Calculated properties

| Compound | Symmetry | Case | Method | Substitution energy E_sub [eV] |
|---|---|---|---|---|
| 4H-SiC | - | substitutional Ga impurity at the Si site (site 1 of 2), 1 out of 16 | RPBE | 2.52 |
| ordered Cd₀.₄Hg₀.₂Zn₀.₄S | Cm, no. 8 | substitutional Se impurity at the S site (site 2 of 5), 1 out of 15 | PET-OMat-S (machine-learned potential) | 0.03 |